Computed values

| crystal | symmetry | method | result | experiment |
|---|---|---|---|---|
| Ca2InN | Cmcm, no. 63 | DFT (r2SCAN) | crystallographic density D_x 3.95 g cm⁻³; energy above the convex hull of competing phases -19 meV per atom; cohesive energy 3.68 eV per atom; D(E_F) 0.28 per eV per atom | Ca2InN (orthorhombic): density 3.915 g/cm³ (single crystal, 160 K, X-ray density from lattice parameters) |
| K5NiOTe2 | P21 | DFT (r2SCAN) | crystallographic density D_x 2.84 g cm⁻³; cohesive energy 2.95 eV per atom | - |
| K3V3O8 | P-3m1 | r2SCAN+U | crystallographic density D_x 3.25 g cm⁻³; energy above the convex hull of competing phases -19 meV per atom | - |
| double perovskite Ba2YBiO6 | Fm-3m | r2SCAN+rVV10 | crystallographic density D_x 7.04 g cm⁻³; energy above the convex hull of competing phases 7 meV per atom; cohesive energy 5.59 eV per atom | - |
| Mg2Pt2Pb | P4/mbm, no. 127 | DFT (r2SCAN) | crystallographic density D_x 11.66 g cm⁻³; energy above the convex hull of competing phases 135 meV per atom; cohesive energy 4.11 eV per atom; D(E_F) 0.35 per eV per atom | - |
| Cs2IrCl6 | I4/mmm, no. 139 | r2SCAN+rVV10 | crystallographic density D_x 4.30 g cm⁻³; energy above the convex hull of competing phases -103 meV per atom; cohesive energy 3.45 eV per atom | - |
| La2Co3 | Cmce, no. 64 | DFT-PBE | crystallographic density D_x 7.83 g cm⁻³; energy above the convex hull of competing phases 5 meV per atom; cohesive energy 4.79 eV per atom; D(E_F) 0.79 per eV per atom | - |
| CrTcF6 | P4/m, no. 83 | r2SCAN+U | crystallographic density D_x 3.91 g cm⁻³; energy above the convex hull of competing phases 75 meV per atom | - |
| Th2Ru3Os2B4 | Fmmm | DFT (r2SCAN) | crystallographic density D_x 12.62 g cm⁻³; energy above the convex hull of competing phases 31 meV per atom; cohesive energy 7.06 eV per atom; D(E_F) 0.50 per eV per atom | - |
| Ti2Fe5 | P6/mmm, no. 191 | DFT-PBE | crystallographic density D_x 6.99 g cm⁻³; energy above the convex hull of competing phases 108 meV per atom; cohesive energy 5.17 eV per atom; D(E_F) 0.71 per eV per atom | - |
| V-phase Sc2AlSi2 | - | DFT (r2SCAN) | crystallographic density D_x 3.32 g cm⁻³; energy above the convex hull of competing phases -25 meV per atom; cohesive energy 4.94 eV per atom; D(E_F) 0.31 per eV per atom | - |
| Mn3Ge2Sb | P63/mmc | DFT (r2SCAN) | crystallographic density D_x 6.62 g cm⁻³; cohesive energy 3.46 eV per atom; D(E_F) 0.333 per eV per atom | - |